DFT results

r2SCAN meta-GGA run on monoclinic Ba₃Ag₂Sn₄ [#12] finished: average volume per atom = 33.9 A^3/atom